crystal & space group & system & experiment & method & remark & result \\
\hline
HfInZr6 & Amm2, #38 & -0.8% uniaxial strain along [001] & - & HSE & - & theoretical E_gap 0.00 eV \\
AgCuIn2S4 & Ama2 & - & - & HSEsol & doubtful: it includes the strain energy of another functional's geometry & energy per atom referenced to the I-42m atomic arrangement 38.12 meV per atom \\
FeRh2Zn & P4/mmm, #123 & - & - & GGA-PBEsol & - & C12 185.3 GPa; C13 177.6 GPa; C33 277.9 GPa; C44 121.2 GPa; largest local magnetic moment (spin contribution) 3.163 μB; magnetocrystalline anisotropy energy (positive for an easy axis) -0.002 meV per atom \\
Cs2TlAlCl6 & Fm-3m & +1.5% biaxial strain in the (111) plane, other dimensions held & - & GGA-PBEsol & - & directionally averaged hole effective mass (harmonic mean) 1.304 m₀; energy difference ΔE with respect to the unstrained lattice 1.640 meV per atom; average in-plane stress (σ_xx + σ_yy)/2 (tensile > 0) 0.674 GPa \\
CoRu2Si & F-43m, #216 & - & - & r²SCAN & - & volume per atom 12.9 Å³/atom \\
Ag2RaS4Si & I222, #23 & - & - & r²SCAN & - & calculated density 5.144 g/cm³; mean distance to the closest neighbouring atom 2.370 Å; unit cell dimension a 6.626 Å; lattice parameter b 7.101 Å; length of lattice vector c 8.208 Å; mean distance d_avg of the 2 nearest atoms from the S site 2.303 Å \\
CuLa3S7Zr & P63, #173 & -2.4% biaxial strain in the (10-10) plane & - & GGA-PBEsol & - & directionally averaged hole effective mass (harmonic mean) 1.111 m₀; energy difference ΔE with respect to the unstrained lattice 6.737 meV per atom; average in-plane stress (σ_xx + σ_yy)/2 (tensile > 0) -2.041 GPa \\
SrCoPdO6 & P312 & - & - & N12 & - & formation energy -0.94 eV/atom \\
27H-CSi & P3m1, #156 & -0.5% biaxial strain in the (0001) plane & - & GGA-PBEsol & - & energy difference ΔE with respect to the unstrained lattice 0.973 meV per atom; average in-plane stress (σ_xx + σ_yy)/2 (tensile > 0) -3.046 GPa \\
ClO4Rb & P42/nmc, #137 & on the lattice of CsO4Cl & unstrained ClO4Rb (Pnma): refractive index = 1.4701 (at 589 nm) & GGA-PBEsol & - & ⟨ε_∞⟩ 2.046; long-wavelength refractive index n_∞ averaged over polarisation directions 1.430; n_e − n_o -0.002 \\
RhSn2 & Fm-3m & - & - & rSCAN & - & density of states within about 0.2 eV of the Fermi energy 0.376 states/eV per atom; mean carrier speed at the Fermi energy 8.594 10⁵ m/s \\
GeN2Na2 & C2/m, #12 & - & - & PET-OMat-S+D3(BJ) (machine-learned potential) & - & formation energy -0.01 eV/atom \\
IrMnMoTa & F-43m, #216 & - & - & PET-OMat-S (machine-learned potential) & - & bulk modulus B 210 GPa \\
BeCl2 & Ibam & on the lattice of BeBr2 & - & r2SCAN+D3(BJ) & - & directionally averaged hole effective mass (harmonic mean) 3.451 m₀ \\
In3NP2 & P3m1, #156 & -1.6% biaxial strain in the (0001) plane & - & GGA-PBEsol & - & energy difference ΔE with respect to the unstrained lattice 5.278 meV per atom; average in-plane stress (σ_xx + σ_yy)/2 (tensile > 0) -2.279 GPa \\
Al4Co4MoNbTi2 & Cm, #8 & - & - & SevenNet-l3i5 (machine-learned potential) & - & bulk modulus B 155 GPa \\